First-principles data

r2SCAN (VASP, on a learned potential's structure) run on B jump along Si¹⁺→O→Si⁴⁺ (crossing no. 34, θ(Si–O–Si) = 164°) in SiO2/Si(110) interface structure A strained by +0.7% finished: E_form vs. the atom in crystalline Si = 1.68 eV, reaction energy of the hop = 0.530 eV
HSE06 (our DFT code) run on atomic oxygen on a -4.9% strained W(110) surface (remark: may be unconverged) finished: adsorption-induced work-function shift ΔΦ at θ = 1/4 ML = -0.03 eV
PET-MAD (a learned potential, unrelaxed) run on atom of gallium inserted among 1 Ti, 3 Ge and 4 Si neighbours in a void of the amorphous Ti0.50(Si,Ge)0.50 contact film on Si0.5Ge0.5 (sample no. 14, site no. 1) finished: impurity segregation energy from the bulk = 3.51 eV
kinetic Monte Carlo on BEEF-vdW (Quantum ESPRESSO) run on chemisorbed oxygen on Os(0001) dosed at 300 K with 100 L of O2 finished: Θ(O) = 0.68 ML
r2SCAN (VASP, relaxed) run on Si/amorphous Ti0.50Si0.50 interface (sample 6) with Ga in place of Si at site 2 of layer 1 (neighboring atoms: 2 Ti and 3 Si) finished: impurity segregation energy from the bulk = -1.01 eV, change in electron Schottky barrier height = 0.0511 eV, excess volume introduced by the dopant = 1.28 Å³
kinetic Monte Carlo on PET-MAD (a learned potential) run on oxygen on Pt(111), after 300 L of O2 at 250 K finished: Θ(O) = 0.68 ML
r2SCAN run on a Σ13(510) grain boundary in Mo finished: GB energy = 1.95 J/m², grain boundary excess volume = 0.236 Å, RA product = 0.5757 fΩ m²
PET-MAD (a learned potential) run on a Σ11(113) grain boundary in Ir with Cl for its roomy atom finished: grain boundary segregation energy per defect = -2.08 eV, GB energy = -2.25 J/m², grain boundary excess volume = 2.89 Å
r2SCAN (VASP, relaxed, arrangements: 3, test path: True) run on O migration along the Si⁰–Si²⁺–O path at the Si(001)/SiO2 interface under +4.0% strain (model B, entry 31, Si–Si bond length 2.34 Å, Si–O–Si bond angle 143°) finished: reaction energy of the hop = 5.06 eV, migration barrier = 5.21 eV
a tunnelling model on r2SCAN (VASP, relaxed, k points: 4) run on As-doped a-Ti0.50Si0.50/Si contact (sample 3, dopant on Si site 1 in plane 5, with 4 Si neighbors) finished: base-10 logarithm of the contact resistivity in Ω·cm² = -9.55
MP2 (Psi4) run on reaction in which B(OH) inserts into the bond between H3C and SiH3 finished: energy barrier of the insertion reaction = 106.27 kJ mol⁻¹, ΔE_rxn = -214.27 kJ mol⁻¹, ΔE_ST of the inserting species = 270.87 kJ mol⁻¹
r2SCAN (VASP, on a learned potential's structure) run on C hopping along C(for Si³⁺)-C(for O)-C(for Si⁴⁺) at a Si(111)/SiO2 interface, model A (across 40: Si-O-Si 159°) at -1.0% strain finished: reaction energy of the hop = 0.00110 eV, migration barrier = 3.80 eV
PET-MAD (a learned potential) run on Ge hopping along C(for Si²⁺)-O-Si²⁺ at a Si(001)/SiO2 interface, model A (across 7: Si-O-Si 138°) at -6.0% strain finished: E_form vs. the atom in crystalline Si = 1.47 eV, reaction energy of the hop = 1.57 eV
HSE06 (CP2K, on relaxed structures) run on Ge jump along the O-Si⁴⁺-O unit around site 20 (Si-O-Si bond angles of 140° and 144°) in model D of the Si(110)-SiO2 interface at a strain of -5.0% finished: reaction energy of the hop = -0.654 eV, migration barrier = 0.716 eV
the mean of r2SCAN and BEEF-vdW run on oxygen on Pd(111) at -1.3% strain finished: ΔE_ads(O, θ = 1/4 ML) = -1.31 eV, differential adsorption energy of oxygen on going from 1/4 to 1/2 monolayer = -0.505 eV, differential O adsorption energy from 1/2 to 1 ML = 0.835 eV, perpendicular O vibrational frequency at 1/4 ML = 459 1/cm, swap energy of the two topmost layers of the oxygen-covered surface = 0.00 eV per atom
LDA (SIESTA, on a learned potential's structure, single-ζ) run on a Σ7(123) grain boundary in W with O in hole 1 and Si for its roomy atom finished: RA product = 1.504 fΩ m²
OrbMol (a learned potential, on PBE0 structures) run on AlF insertion into H3Ge-F finished: entrance-channel well depth = 28.31 kJ mol⁻¹, energy barrier of the insertion reaction = 19.73 kJ mol⁻¹, ΔE_rxn = -189.84 kJ mol⁻¹
a tunnelling model on r2SCAN (VASP, relaxed, spin orbit: False) run on tin interstitial at site 2 (2 Ti and 7 Si neighbours) in an amorphous Ti0.50Si0.50 contact layer on silicon (sample 25) finished: base-10 logarithm of the contact resistivity in Ω·cm² = -9.31
CCSD(T) (PySCF, basis: jun-cc-pV(T+d)Z) run on the insertion of SiHCl into H3Si-SiH3 finished: energy barrier of the insertion reaction = 27.68 kJ mol⁻¹, ΔE_rxn = -181.28 kJ mol⁻¹, ΔE_ST of the inserting species = 141.52 kJ mol⁻¹
PET-MAD (a learned potential) run on atomic oxygen on a -2% strained Rh(111) surface finished: ΔE_ads(O, θ = 1/4 ML) = -2.78 eV, differential adsorption energy of oxygen on going from 1/4 to 1/2 monolayer = -2.28 eV, differential O adsorption energy from 1/2 to 1 ML = -0.976 eV, perpendicular O vibrational frequency at 1/4 ML = 532 1/cm
PET-MAD (a learned potential) run on Cu Σ19(331) GB with Si substituting for Cu at the compressed site finished: grain boundary segregation energy per defect = 0.256 eV, GB energy = 1.21 J/m², grain boundary excess volume = 1.13 Å
r2SCAN run on As-doped a-Co0.50Si0.50/Si contact (sample 1, dopant on Si site 1 in plane 4, with 4 Si neighbors) finished: excess volume introduced by the dopant = 1.41 Å³, energy left over after taking out the dopant atom = 0.00060 eV, size of the volume change retained after the dopant is taken out = 0.19 Å³
PET-MAD (a learned potential) run on Si hopping along O-Si⁴⁺-O at a Si(110)/SiO2 interface, model A (around 8: Si-O-Si 129° and 153°) at +3.2% strain finished: E_form vs. the atom in crystalline Si = 3.54 eV, reaction energy of the hop = -0.553 eV
PET-MAD (a learned potential, unrelaxed) run on As for Si in the film (site 1, with 1 Ti, 1 Ge and 3 Si as neighbours) at a contact of amorphous Ti0.50(Si,Ge)0.50 on Si0.5Ge0.5, sample 12 finished: impurity segregation energy from the bulk = -0.309 eV
PET-MAD (a learned potential) run on Pd hopping along Si³⁺-Si³⁺-O at a Si(001)/SiO2 interface, model B (entry 1: Si-Si 2.26 Å, Si-O-Si 123°) at +0.8% strain finished: reaction energy of the hop = 1.85 eV, migration barrier = 2.27 eV
BEEF-vdW (VASP) run on oxygen left on a one-atom-thick platinum overlayer on the (0001) face of ruthenium by an exposure of 30 L to O2 at 200 K finished: E_ad of the most recently adsorbed O atoms = -0.305 eV, mean E_ad of atomic oxygen = -0.247 eV
PET-MAD (a learned potential) run on O hopping along C(for Si²⁺)-Si³⁺-O at a Si(001)/SiO2 interface, model B (entry 16: Si-Si 2.32 Å, Si-O-Si 138°) at -4.0% strain with charge +1 finished: energy of formation relative to the atom in the silicon crystal and an identically charged host = -0.923 eV, reaction energy of the hop = 6.08 eV
PET-MAD (a learned potential, unrelaxed) run on S for Si in the film (site 1, with 3 Ti and 3 Si as neighbours) at a contact of amorphous Ti0.50(Si,Ge)0.50 on Si0.5Ge0.5, sample 14 finished: impurity segregation energy from the bulk = -1.50 eV
ωB97M-V (Psi4) run on GaH insertion into H3Si-I finished: entrance-channel well depth = 20.63 kJ mol⁻¹, energy barrier of the insertion reaction = 35.35 kJ mol⁻¹, ΔE_rxn = -123.95 kJ mol⁻¹
PET-MAD (a learned potential, unrelaxed) run on B_Si defect at film site 9 of Si/a-Ti0.50Si0.50 interface sample 17 (coordination environment: 6 Ti, 3 Si) finished: impurity segregation energy from the bulk = 0.0136 eV
PET-MAD (a learned potential) run on Σ9(114) grain boundary in Ir, second form, with its tight atom taken out finished: grain boundary segregation energy per defect = -0.627 eV, GB energy = 1.90 J/m², grain boundary excess volume = 0.473 Å
r2SCAN (CP2K, on a learned potential's structure) run on Σ = 5 (310) coincidence-site-lattice boundary in Mo with C occupying interstitial void 1 in a 2-fold cell finished: RA product = 0.9807 fΩ m²